Formula, Space group, Case, Method, Remark, Result
"Ca and Zr co-doped wurtzite GaN (8.33% and 8.33% of cation sites, respectively)", -, "(0001) film at 0% biaxial strain, one quasi-random Ga40Ca4Zr4N48 cell", r2SCAN+rVV10, not checked against measurements, static permittivity perpendicular to c (at fixed strain) 10.58; static permittivity along c (at fixed strain) 12.61
tetragonal MoSi2(112) slab with one atom of its terminating Si plane replaced by Rh, -, Rh relaxes off the site, rev-vdW-DF2, this method missed its lab check on pure metals, "substitution energy (Rh taken from solid Rh, Si returned to solid Si) 0.75 eV; segregation energy (from the like site 4.4 Å deep, negative if this site is favored) -1.59 eV"
amorphous Ga2O3, -, "O atom (bonded to 3 Ga; 2.43 Å from the defect) at interstitial H (charge -1; as H on metal; nearest metals Ga at 1.5 Å, Ga at 1.9 Å, Ga at 2.9 Å, Ga at 3.2 Å and Ga at 3.3 Å)", r2SCAN, such values missed their lab check; a learned potential made the glass; usually not the lowest form at this charge, quadrupole coupling C_Q of ¹⁷O 3.85 MHz; field-gradient asymmetry η 0.85
MoOF3 adsorbed on Mo(321), -, -, r2SCAN+rVV10//rev-vdW-DF2, the same calculation in rev-vdW-DF2 missed its lab check, "adsorption energy (negative if bound) -5.85 eV; formation energy (against Mo(s), HF(g), H2O(g) and H2(g)) -5.83 eV"
"Ni(CO)2* on NiSi(010) (Ni/Si termination, cell with b < a < c)", -, -, rev-vdW-DF2, this method missed its lab check, "formation energy (against Ni(s), CH4(g), H2O(g) and H2(g)) 2.40 eV"
α-aluminum(III) oxide, -, "iridium interstitial defect (Ir_i), net spin 0 μB at charge -1 and 1 μB at charge -2", r2SCAN, "the same atoms are lower as another defect; one vibration describes it poorly; such barriers missed their lab check, and real ones can be far lower", classical capture barrier from the configuration-coordinate curves (electron capture at charge -1) 0.54 eV
amorphous 1:2:1 indium-gallium-zinc oxide, -, "Ga atom (bonded to 5 O; 3.67 Å from the defect) at an O vacancy holding two H (charge 0; as two H on metals; the missing O was bonded to 3 In; nearest metals In at 2.1 Å, In at 2.1 Å, In at 2.1 Å, Ga at 3.2 Å and Zn at 3.7 Å)", r2SCAN, not checked against measurements; a learned potential made the glass; with the core hole its sign may differ, initial-state Ga 1s binding-energy shift (relative to its element's mean in the defect-free film) 0.26 eV; initial-state Ga 1s binding-energy shift (relative to the same atom without the defect) 0.02 eV
CH3CHCH3(ads) → CH3CCH3(ads) + H(ads) on Al-terminated Al3Ti(110), -, -, harmonic transition-state theory on optB88-vdW//rev-vdW-DF2, the same calculation in rev-vdW-DF2 missed its lab check on barriers, "log10 of the forward rate constant in s⁻¹ (200 °C) -1.4; log10 of the forward rate constant in s⁻¹ (300 °C) 1.0; log10 of the forward rate constant in s⁻¹ (400 °C) 2.8; log10 of the backward rate constant in s⁻¹ (300 °C, per site at unit coverages) 4.4"
amorphous 5:1:3 indium-gallium-zinc oxide, -, "O atom (bonded to 3 In and 1 Zn at 1.95 to 2.31 Å), defect-free, quenched sample 2", r2SCAN, such values missed their lab check; a learned potential made the glass, quadrupole coupling C_Q of ¹⁷O 1.76 MHz; field-gradient asymmetry η 0.33
gaseous Ti(SH)4, -, name: tetrakis(sulfanyl)titanium, ωB97M-V without VV10//ωB97X-D3(BJ), not checked against measurements, mean static electronic polarizability 19.2 Å³
beta-trisilicon tetranitride, P63/m, "niobium substituting for silicon (Nb_Si), charge +1, atom: N with 2 Si at 1.75 Å and 1 Nb at 1.92 Å, 1.9 Å from the defect", PBEsol ΔSCF on r2SCAN geometries, such values missed their lab check, core-level N 1s binding-energy shift (relative to the same site in the perfect crystal) 0.59 eV; core-level N 1s binding-energy shift (relative to the mean over N's sites in the perfect crystal) 0.69 eV
the gas-phase dissociative ionization e⁻ + CCl2I2 → CCl2I⁺ + I + 2 e⁻, -, -, PBE0-D3(BJ)//ωB97X-D3(BJ), -, thermochemical threshold energy at 0 K 9.34 eV
"H-transfer step from adsorbed CNH2 to the Ru(0001) surface, CNH2* → CNH* + H*", -, -, RPBE//rev-vdW-DF2, -, activation barrier from the adsorbed reactant 1.20 eV
Ag3BO3, R32, r2SCAN structure, PBEsol + Boltzmann transport with a constant mean free path, not checked against measurements; the lattice has imaginary phonons at 295 K in one or more functionals, "transverse orbital magnetoresistance Δρ/ρ (averaged over three axes, with field times mean free path at 100 T nm) 0.48 %; transverse orbital magnetoresistance Δρ/ρ (averaged over three axes, with field times mean free path at 1000 T nm) 29 %; longitudinal orbital magnetoresistance Δρ/ρ (averaged over three axes, with field times mean free path at 100 T nm) 0.10 %; longitudinal orbital magnetoresistance Δρ/ρ (averaged over three axes, with field times mean free path at 1000 T nm) 4.6 %"
hexagonal gallium mononitride, -, "rhenium substituting for gallium (Re_Ga), in its lowest form at each charge", r2SCAN, not checked against measurements, "lowest principal value of the elastic dipole (positive if it expands the crystal) (charge +2, Fermi level at the valence band top) 2.0 eV; middle principal value of the elastic dipole (positive if it expands the crystal) (charge +2, Fermi level at the valence band top) 10.2 eV; highest principal value of the elastic dipole (positive if it expands the crystal) (charge +2, Fermi level at the valence band top) 10.2 eV"
wurtzite beryllium monoxide, -, "beryllium monovacancy (V_Be), in its lowest form at each charge", DD-r2SCAN, not checked against measurements, "relaxation volume (charge -2, Fermi level at the valence band top) 5.2 Å³; relaxation volume (charge -2, Fermi level at the conduction band bottom) -11.1 Å³; slope of the formation energy with tensile biaxial strain in the (001) plane (charge -2, Fermi level at the valence band top) -253 meV/%; slope of the formation energy with tensile strain under uniaxial stress along [100] (charge -2, Fermi level at the valence band top) -95 meV/%"
Hf-O bond breaking by H2SO4(aq) in HfO2 modeled as a Hf(OH)3-OHf(OH)3 cluster, -, "3 further explicit waters, etchant at 1 mol/L, its parts already together, a path on which the metal first binds the new group", r2SCAN-D4/SMD//B3LYP-D4, "this method missed its lab check; in ωB97M-V/SMD it lies below a neighboring minimum, so is no barrier from that side; includes the metal's uptake of water; the metal may hold too few waters; forms with a further bridge, which can be much lower, were left out", "Gibbs energy of the second transition state relative to the separated reactants (H transfer, 25 °C) -134.7 kJ/mol"
"gallium zinc oxide (amorphous, 5 Ga per 1 Zn)", -, "O atom (bonded to 3 Ga; 3.08 Å from the defect) at interstitial H (charge -1; as H on metal; nearest metals Ga at 1.6 Å, Ga at 2.4 Å, Ga at 2.9 Å, Ga at 3.0 Å and Zn at 3.1 Å)", r2SCAN, such values missed their lab check; a learned potential made the glass; usually not the lowest form at this charge, quadrupole coupling C_Q of ¹⁷O 3.50 MHz; field-gradient asymmetry η 0.29
monoclinic ZrO2, P21/c, "Ti on Zr's site next to interstitial O, charge 0, C1 symmetry", RPBE at r2SCAN's lattice, the structure may be metastable in r2SCAN, bond length O-O (at the defect) 1.482 Å
"breaking of the Si-N bond in a cluster model of SiCN, Si(NH2)3-N(CH3)2, by HF with H3O⁺ participation in the aqueous phase", -, "3 further explicit waters, etchant at 1 mol/L, its parts already together, associative path", ωB97M-V/C-PCM//B3LYP-D4, "this method missed its lab check; the change with temperature is unreliable; probably overstates the barrier, as another protonated group would leave first; ωB97M-V's Si-N barriers are far below those from measured etch rates", "log10 of the Eyring rate per bond in s⁻¹ (80 °C, 1 mol/L of preassociated etchant) 7.6"
diamond-cubic germanium, -, "sulfur–nitrogen complex (S_Ge–N_Ge), at the measured lattice, charge +1", r2SCAN, -, Bader charge of Ge (mean over 3 atoms 2.7 Å from the defect's centre) 0.51 e; Bader charge of Ge (mean over 3 atoms 3.3 Å from the defect's centre) 0.25 e; Bader charge of Ge (mean over 5 atoms 4.0 Å from the defect's centre) 0.00 e; Bader charge of Ge (mean over 3 atoms 4.9 Å from the defect's centre) -0.01 e
magnesium-doped tetragonal ZrO2 (space group P42/nmc) with Mg on 3.12% of its cation sites and compensating vacancies on 1.56% of its O sites, -, "clamped to the polar phase's (111) plane at +3% biaxial strain, in its own lowest orientation, one quasi-random Zr31MgO63 cell", r2SCAN+rVV10, "the tetragonal cell is distorted, and is tetragonal only on average", effective coordination number of Mg 4.7; mean bond length of Mg 2.035 Å; effective coordination number of Zr 6.4; mean bond length of Zr 2.145 Å; effective coordination number of O 3.3; mean bond length of O 2.143 Å
pristine TiN(100), -, "reaction MoCl5 → MoCl4* + Cl* at a full inhibitor layer of butanal (bound by butanal → C4H7O* + ½ H2; 5.6 per nm²), 1.78 nm² cell, gas at 10 Pa", transition-state theory on r2SCAN+rVV10, "not checked against measurements; each molecule is taken to wait as the bound ion; from a constrained structure, not a true saddle; other bonds change too; the adsorbed precursor is ionized, so this holds only at about one per cell; the inhibitors move aside, over an unknown barrier; the product can fall back, so it assumes a further step that takes 1 s; the top may be a constrained point on the way into the layer; with estimated vibrations", "log10 of the net rate per site in s⁻¹, ignoring competing reactions (250 °C) -5.3; log10 of the net rate per site in s⁻¹, ignoring competing reactions (400 °C) -7.0; log10 of the net rate per site in s⁻¹, ignoring competing reactions (550 °C) -8.5"
Cu2LaGe2, I4/mmm, r2SCAN structure, HSE06, -, mean Fermi velocity 9.53 ×10⁵ m/s